According to r²SCAN, the (110) surface of HfNb2Mo8 in C2/m (9.3 Å film) has a mean distance to the nearest neighbour of 2.590 Å, a distance between the film's outermost nuclei of 8.611 Å and a shortest distance between two atoms of 2.460 Å.
According to r²SCAN, a (001) slab of TlO₄Br in No. 62 (thickness t = 11.4 Å) has a mean distance to the nearest neighbour of 1.838 Å, a distance between the film's outermost nuclei of 10.53 Å and a shortest distance between two atoms of 1.617 Å.
According to GGA-PBEsol, a (010) slab of BiSO₃F in No. 11 (thickness t = 14.2 Å) has a mean distance to the nearest neighbour of 1.778 Å, a distance between the film's outermost nuclei of 12.67 Å and a shortest distance between two atoms of 1.511 Å.
At the HSE level, a (010) slab of Ga₂AlAsSe₃ in No. 8 (thickness t = 5.8 Å) shows a mean distance to the nearest neighbour of 2.347 Å, a distance between the film's outermost nuclei of 6.108 Å and a shortest distance between two atoms of 2.303 Å.
At the HSE level, a (010) slab of ordered Ga₀.₂Al₀.₈P₀.₂As₀.₈ in No. 44 (thickness t = 10.0 Å) shows a mean distance to the nearest neighbour of 2.409 Å, a distance between the film's outermost nuclei of 8.351 Å and a shortest distance between two atoms of 2.400 Å.
At the GGA-PBEsol level, a (112̄0) slab of Ru₅Ni₃ in No. 156 (thickness t = 5.3 Å) shows a mean distance to the nearest neighbour of 2.442 Å, a distance between the film's outermost nuclei of 3.851 Å and a shortest distance between two atoms of 2.381 Å.
According to r²SCAN, a (101) slab of V₈Mo in No. 139 (thickness t = 5.6 Å) has a mean distance to the nearest neighbour of 2.442 Å, a distance between the film's outermost nuclei of 4.386 Å and a shortest distance between two atoms of 2.420 Å.
At the r²SCAN level, a (100) slab of ordered Hf₀.₅Ti₀.₅NbGe in No. 107 (thickness t = 3.8 Å) shows a mean distance to the nearest neighbour of 2.627 Å, a distance between the film's outermost nuclei of 2.136 Å and a shortest distance between two atoms of 2.497 Å.